{"formula": "YCeLi2Te4", "sg": "No. 10", "xc": "r2SCAN+rVV10", "energy above the convex hull [meV/atom]": 11, "E_coh [eV per atom]": 4.26, "mass per unit volume [g cm⁻³]": 5.28, "formation energy per atom including spin-orbit coupling [eV per atom]": -1.511}
{"formula": "PtTe5", "sg": "No. 65", "xc": "r2SCAN+rVV10", "CIE 1976 lightness": 89, "colour parameter a*": -2, "yellowness (b*)": 4, "CIE 1976 a,b chroma": 5}
{"formula": "NaIn(TeO3)2", "sg": "Pbca", "xc": "r2SCAN", "calculated smallest direct gap including spin–orbit coupling (SOC) [eV]": 3.51}
{"formula": "LaNi4Ge2", "sg": "I4/mcm", "xc": "r2SCAN", "La 5d projected DOS at the Fermi level (states/eV per La atom)": 0.56, "La 4f projected DOS at the Fermi level (states/eV per La atom)": 0.056, "Ni 3d projected DOS at the Fermi level (states/eV per Ni atom)": 0.55, "Ge 4s projected DOS at the Fermi level (states/eV per Ge atom)": 0.033, "Ge 4p projected DOS at the Fermi level (states/eV per Ge atom)": 0.35}
{"formula": "AgSbF6", "sg": "No. 225", "case": "121Sb Mössbauer spectrum", "xc": "r2SCAN", "chemical isomer shift of antimony with respect to InSb [mm/s]": 9.50, "quadrupole coupling eQV_zz at the Sb site [mm/s]": 0.00}
{"formula": "Pd3Pt4Al2", "sg": "C2/m", "xc": "r2SCAN", "Vzz(Al) [×10²¹ V/m²]": -0.53, "EFG asymmetry parameter η at the Al site": 0.62, "modulus of the aluminum nuclear quadrupole coupling e²Qq/h [MHz]": 1.88, "highest-frequency Al NQR line [MHz]": 0.529}
{"formula": "ZrMgSc", "sg": "No. 129", "xc": "r2SCAN", "ħω_p (intraband, unscreened) [eV]": 3.32, "minimum Drude plasma frequency over polarization directions [eV]": 1.89, "lowest plasmon energy ħω_pl [eV]": 13.83, "negative of the ratio of the real to the imaginary part of the permittivity at 633 nm": 0.44, "opaque-surface solar absorptance α_sol [%]": 35, "daylight transmittance of a 10 nm film [%]": 25}
{"formula": "URuAl", "sg": "P-62m", "xc": "r2SCAN", "CIE 1976 lightness": 79, "colour parameter a*": 1, "yellowness (b*)": 1, "CIE 1976 a,b chroma": 1}